{"compound": "SrIn4", "space_group": "C2/m", "system": "r2SCAN-optimized geometry with lattice parameters b < c < a", "method": "r²SCAN", "ρ·λ (constant-MFP model, with ρ taken as 3/Tr σ) [×10⁻¹⁶ Ω m²]": 24.8}
{"compound": "Ni5Al3", "space_group": "Cmmm", "system": "with b the longer of the a and b axes", "method": "HSE06", "remark": "not checked against measurements; this method has a lower state, which isn't used", "ρ₀λ product along a (constant mean free path approximation) [×10⁻¹⁶ Ω m²]": 10.1, "resistivity–mean free path product for transport along b, constant-λ approximation [×10⁻¹⁶ Ω m²]": 18.2, "product of bulk resistivity and electron mean free path for current along c, with constant mean free path [×10⁻¹⁶ Ω m²]": 12.4, "orientation-averaged ρ₀λ figure of merit in the constant-mean-free-path approximation [×10⁻¹⁶ Ω m²]": 12.8}
{"compound": "KHgAs", "space_group": "P63/mmc", "system": "r2SCAN structure", "method": "PBEsol", "remark": "without dispersion, so weakly bound layers or chains may lie too far apart; its Fermi surface is small, so slight doping could change this greatly; it has a gap, or nearly one, in some functional, so may be no metal", "ρ₀λ product along a (constant mean free path approximation) [×10⁻¹⁶ Ω m²]": 272, "product of bulk resistivity and electron mean free path for current along c, with constant mean free path [×10⁻¹⁶ Ω m²]": 4170, "ρ·λ (constant-MFP model, with ρ taken as 3/Tr σ) [×10⁻¹⁶ Ω m²]": 395}
{"compound": "LuRh3B2", "space_group": "P6/mmm", "system": "r2SCAN structure", "method": "LAK", "ρ₀λ product along a (constant mean free path approximation) [×10⁻¹⁶ Ω m²]": 31.4, "product of bulk resistivity and electron mean free path for current along c, with constant mean free path [×10⁻¹⁶ Ω m²]": 5.72, "ρ·λ (constant-MFP model, with ρ taken as 3/Tr σ) [×10⁻¹⁶ Ω m²]": 12.6}
{"compound": "Hf3Cu4Si2", "space_group": "P-62m", "system": "r2SCAN-relaxed structure", "method": "PBEsol", "ρ₀λ product along a (constant mean free path approximation) [×10⁻¹⁶ Ω m²]": 27.8, "product of bulk resistivity and electron mean free path for current along c, with constant mean free path [×10⁻¹⁶ Ω m²]": 27.6, "ρ·λ (constant-MFP model, with ρ taken as 3/Tr σ) [×10⁻¹⁶ Ω m²]": 27.7}
{"compound": "CaPt2Ge2", "space_group": "P4/nmm", "method": "r²SCAN", "remark": "not checked against measurements; the phonons aren't converged; the lattice has imaginary phonons at 295 K in one or more functionals", "ρ₀λ product along a (constant mean free path approximation) [×10⁻¹⁶ Ω m²]": 9.53, "product of bulk resistivity and electron mean free path for current along c, with constant mean free path [×10⁻¹⁶ Ω m²]": 85.3, "orientation-averaged ρ₀λ figure of merit in the constant-mean-free-path approximation [×10⁻¹⁶ Ω m²]": 13.5}
{"compound": "FeSi-type PtGa", "system": "r2SCAN-relaxed structure", "method": "r²SCAN", "product of bulk resistivity and electron mean free path, ρ₀λ, for constant mean free path [×10⁻¹⁶ Ω m²]": 26.1}
{"compound": "NiP", "space_group": "Pbca", "system": "after r2SCAN structural relaxation, unit cell with a < c < b", "method": "LAK", "ρ₀λ product along a (constant mean free path approximation) [×10⁻¹⁶ Ω m²]": 30.6, "resistivity–mean free path product for transport along b, constant-λ approximation [×10⁻¹⁶ Ω m²]": 25.6, "product of bulk resistivity and electron mean free path for current along c, with constant mean free path [×10⁻¹⁶ Ω m²]": 31.9, "ρ·λ (constant-MFP model, with ρ taken as 3/Tr σ) [×10⁻¹⁶ Ω m²]": 29.1}
{"compound": "TaSiAs", "space_group": "P4/nmm", "system": "r2SCAN structure", "method": "LAK", "ρ₀λ product along a (constant mean free path approximation) [×10⁻¹⁶ Ω m²]": 29.1, "product of bulk resistivity and electron mean free path for current along c, with constant mean free path [×10⁻¹⁶ Ω m²]": 28.9, "ρ·λ (constant-MFP model, with ρ taken as 3/Tr σ) [×10⁻¹⁶ Ω m²]": 29.1}
{"compound": "B2 TiOs", "space_group": "Pm-3m", "system": "r2SCAN structure", "method": "r²SCAN", "product of bulk resistivity and electron mean free path, ρ₀λ, for constant mean free path [×10⁻¹⁶ Ω m²]": 21.9}
{"compound": "delta-Pd2Al3", "space_group": "P-3m1", "method": "HSE06", "remark": "not checked against measurements", "ρ₀λ product along a (constant mean free path approximation) [×10⁻¹⁶ Ω m²]": 12.8, "product of bulk resistivity and electron mean free path for current along c, with constant mean free path [×10⁻¹⁶ Ω m²]": 19.1, "orientation-averaged ρ₀λ figure of merit in the constant-mean-free-path approximation [×10⁻¹⁶ Ω m²]": 14.4}
{"compound": "CaNi2Si", "space_group": "P6_3/mmc", "method": "HSE06", "remark": "not checked against measurements", "ρ₀λ product along a (constant mean free path approximation) [×10⁻¹⁶ Ω m²]": 7.78, "product of bulk resistivity and electron mean free path for current along c, with constant mean free path [×10⁻¹⁶ Ω m²]": 30.3, "orientation-averaged ρ₀λ figure of merit in the constant-mean-free-path approximation [×10⁻¹⁶ Ω m²]": 10.3}
{"compound": "Ca4Pd4Si3", "space_group": "C2/c", "system": "r2SCAN-optimized geometry with lattice parameters b < c < a", "method": "PBEsol", "ρ·λ (constant-MFP model, with ρ taken as 3/Tr σ) [×10⁻¹⁶ Ω m²]": 28.9}
{"compound": "half-Heusler MgPdSb", "space_group": "F-43m", "method": "r²SCAN", "remark": "not checked against measurements", "product of bulk resistivity and electron mean free path, ρ₀λ, for constant mean free path [×10⁻¹⁶ Ω m²]": 11.4}
{"compound": "MnP-type ZrTe", "space_group": "Pnma", "system": "r2SCAN-optimized geometry with lattice parameters b < c < a", "method": "HSE06", "ρ₀λ product along a (constant mean free path approximation) [×10⁻¹⁶ Ω m²]": 46.2, "resistivity–mean free path product for transport along b, constant-λ approximation [×10⁻¹⁶ Ω m²]": 34.6, "product of bulk resistivity and electron mean free path for current along c, with constant mean free path [×10⁻¹⁶ Ω m²]": 67.8, "ρ·λ (constant-MFP model, with ρ taken as 3/Tr σ) [×10⁻¹⁶ Ω m²]": 45.9}
{"compound": "Ba5Ga5Sn", "space_group": "P-6m2", "system": "r2SCAN-relaxed structure", "method": "r²SCAN + spin-orbit coupling", "ρ₀λ product along a (constant mean free path approximation) [×10⁻¹⁶ Ω m²]": 36.3, "product of bulk resistivity and electron mean free path for current along c, with constant mean free path [×10⁻¹⁶ Ω m²]": 44.2, "ρ·λ (constant-MFP model, with ρ taken as 3/Tr σ) [×10⁻¹⁶ Ω m²]": 38.6}
{"compound": "orthorhombic RhSi", "method": "HSE06", "remark": "not checked against measurements", "ρ₀λ product along a (constant mean free path approximation) [×10⁻¹⁶ Ω m²]": 131, "resistivity–mean free path product for transport along b, constant-λ approximation [×10⁻¹⁶ Ω m²]": 19.8, "product of bulk resistivity and electron mean free path for current along c, with constant mean free path [×10⁻¹⁶ Ω m²]": 31.0, "orientation-averaged ρ₀λ figure of merit in the constant-mean-free-path approximation [×10⁻¹⁶ Ω m²]": 33.2}
{"compound": "L21 Ni2VGa", "system": "r2SCAN-relaxed structure", "method": "HSE06", "remark": "the lattice has imaginary phonons at 295 K in one or more functionals", "product of bulk resistivity and electron mean free path, ρ₀λ, for constant mean free path [×10⁻¹⁶ Ω m²]": 11.5}
{"compound": "TlCu6S4", "space_group": "I4/mmm", "system": "r2SCAN-relaxed structure", "method": "LAK", "ρ₀λ product along a (constant mean free path approximation) [×10⁻¹⁶ Ω m²]": 26.2, "product of bulk resistivity and electron mean free path for current along c, with constant mean free path [×10⁻¹⁶ Ω m²]": 161, "ρ·λ (constant-MFP model, with ρ taken as 3/Tr σ) [×10⁻¹⁶ Ω m²]": 36.3}
{"compound": "Ni2SnP", "space_group": "Pnma", "system": "r2SCAN-optimized geometry with lattice parameters b < c < a", "method": "PBEsol", "ρ₀λ product along a (constant mean free path approximation) [×10⁻¹⁶ Ω m²]": 19.2, "resistivity–mean free path product for transport along b, constant-λ approximation [×10⁻¹⁶ Ω m²]": 9.46, "product of bulk resistivity and electron mean free path for current along c, with constant mean free path [×10⁻¹⁶ Ω m²]": 25.0, "ρ·λ (constant-MFP model, with ρ taken as 3/Tr σ) [×10⁻¹⁶ Ω m²]": 15.2}
{"compound": "V3GeN", "space_group": "Cmcm", "system": "after r2SCAN structural relaxation, unit cell with a < c < b", "method": "LAK", "remark": "a lower, magnetic state may exist", "ρ₀λ product along a (constant mean free path approximation) [×10⁻¹⁶ Ω m²]": 12.3, "resistivity–mean free path product for transport along b, constant-λ approximation [×10⁻¹⁶ Ω m²]": 13.0, "product of bulk resistivity and electron mean free path for current along c, with constant mean free path [×10⁻¹⁶ Ω m²]": 10.7, "ρ·λ (constant-MFP model, with ρ taken as 3/Tr σ) [×10⁻¹⁶ Ω m²]": 11.9}
{"compound": "phi-AgIn2", "method": "r²SCAN", "remark": "not checked against measurements", "ρ₀λ product along a (constant mean free path approximation) [×10⁻¹⁶ Ω m²]": 9.54, "product of bulk resistivity and electron mean free path for current along c, with constant mean free path [×10⁻¹⁶ Ω m²]": 9.69, "orientation-averaged ρ₀λ figure of merit in the constant-mean-free-path approximation [×10⁻¹⁶ Ω m²]": 9.59}
{"compound": "Li2PtGa", "space_group": "F-43m", "method": "HSE06", "remark": "not checked against measurements", "product of bulk resistivity and electron mean free path, ρ₀λ, for constant mean free path [×10⁻¹⁶ Ω m²]": 8.50}
{"compound": "BaAg5", "space_group": "P6/mmm", "method": "TASK", "remark": "not checked against measurements", "ρ₀λ product along a (constant mean free path approximation) [×10⁻¹⁶ Ω m²]": 24.0, "product of bulk resistivity and electron mean free path for current along c, with constant mean free path [×10⁻¹⁶ Ω m²]": 8.46, "orientation-averaged ρ₀λ figure of merit in the constant-mean-free-path approximation [×10⁻¹⁶ Ω m²]": 14.9}